Calculated properties

Y₆AuS₅(001) surface in C2/m, terminated by AuS₂ over 3 Y
functional: r2SCAN meta-GGA
electron work function: 4.4 eV

Cu₂ZnGeTeS₃(201̄) surface in Cm, terminated by Cu₂TeS over Ge, from the bulk band edges
functional: r2SCAN meta-GGA
E_vac − E_VBM: 5.3 eV